{"formula": "LiGaAl", "sg": "Cmcm, #63", "xc": "r²SCAN", "solar absorptivity of a planar surface [%]": 30, "plasmonic quality factor −ε1/ε2 at 250 nm": 2.72, "250 nm reflectivity [%]": 81, "visible light transmittance of a film 10 nm thick [%]": 11}